Simulation summary

CoO2 (cobalt dioxide) (#58) | r2SCAN | net magnetic moment μ: 0.3 μB per atom
Sn2Ag2Si3P6 (#121) | r2SCAN | volume per atom: 21 Å³/atom